We ran r²SCAN+U on orthorhombic yttrium orthoferrite [Pnma] and found that its density is 5.67 g/cm^3 and its decomposition energy ΔEd (compound minus competing phases) is -12 meV/atom. Experiment gives it a density of 5.667 g/cm³ (perovskite, from unit-cell volume).
We ran r²SCAN on Pd3Sb [Pmmn] and found that its density is 11.26 g/cm^3, its decomposition energy ΔEd (compound minus competing phases) is 40 meV/atom, its cohesion energy is 4.08 eV atom⁻¹ and its electronic density of states at the Fermi level N(EF) is 0.51 per eV per atom.
When KGdPdO3 [C2/m] is calculated with r²SCAN, the density is 6.44 g/cm^3, the decomposition energy ΔEd (compound minus competing phases) is 7 meV/atom and the cohesion energy is 5.07 eV atom⁻¹.
When Fe6Si2B [P-62m] is calculated with PBEsol, the density is 7.16 g/cm^3, the decomposition energy ΔEd (compound minus competing phases) is 39 meV/atom and the electronic density of states at the Fermi level N(EF) is 0.61 per eV per atom.
When BaGa2O4 (barium gallate) [P63] is calculated with r²SCAN, the density is 5.15 g/cm^3, the decomposition energy ΔEd (compound minus competing phases) is 6 meV/atom and the cohesion energy is 5.17 eV atom⁻¹.
We ran r²SCAN on MgZrPt6 [P4/mmm] and found that its density is 17.01 g/cm^3, its decomposition energy ΔEd (compound minus competing phases) is -13 meV/atom, its cohesion energy is 6.09 eV atom⁻¹ and its electronic density of states at the Fermi level N(EF) is 0.68 per eV per atom.
We ran r²SCAN on Al2MgSiN4 [I-42m] and found that its density is 3.21 g/cm^3, its decomposition energy ΔEd (compound minus competing phases) is 43 meV/atom and its cohesion energy is 5.55 eV atom⁻¹.
When VAlCa2O5 [Ima2] is calculated with r²SCAN, the density is 3.69 g/cm^3, the decomposition energy ΔEd (compound minus competing phases) is -12 meV/atom and the cohesion energy is 6.10 eV atom⁻¹.
When CrFe8Li16B7O32 [P1] is calculated with r²SCAN+U, the density is 3.23 g/cm^3 and the decomposition energy ΔEd (compound minus competing phases) is 79 meV/atom.
When AuCo2Y5 [I4/mcm] is calculated with r²SCAN, the density is 6.60 g/cm^3, the decomposition energy ΔEd (compound minus competing phases) is 36 meV/atom, the cohesion energy is 4.47 eV atom⁻¹ and the electronic density of states at the Fermi level N(EF) is 0.83 per eV per atom.
We ran r²SCAN on Ru2Gd5O12 [C2/m] and found that its density is 7.59 g/cm^3, its decomposition energy ΔEd (compound minus competing phases) is -30 meV/atom and its cohesion energy is 6.43 eV atom⁻¹.
When Fe4TmSi2 [Pnnm] (spin-restricted) is calculated with r²SCAN, the density is 8.38 g/cm^3 and the electronic density of states at the Fermi level N(EF) is 1.446 per eV per atom.
We ran r²SCAN+U on NiBa3O4 [R-3] and found that its density is 5.99 g/cm^3 and its decomposition energy ΔEd (compound minus competing phases) is 30 meV/atom.
When Rb4OBr2 [P-62m] is calculated with r²SCAN+rVV10, the density is 3.63 g/cm^3, the decomposition energy ΔEd (compound minus competing phases) is 20 meV/atom and the cohesion energy is 2.92 eV atom⁻¹.
When In3Te4 [R-3m] is calculated with rev-vdW-DF2, the density is 6.53 g/cm^3, the decomposition energy ΔEd (compound minus competing phases) is -2 meV/atom and the electronic density of states at the Fermi level N(EF) is 0.22 per eV per atom.
When GaTi8C4 [I4/m] is calculated with r²SCAN, the density is 4.80 g/cm^3, the decomposition energy ΔEd (compound minus competing phases) is 54 meV/atom, the cohesion energy is 6.20 eV atom⁻¹ and the electronic density of states at the Fermi level N(EF) is 0.59 per eV per atom.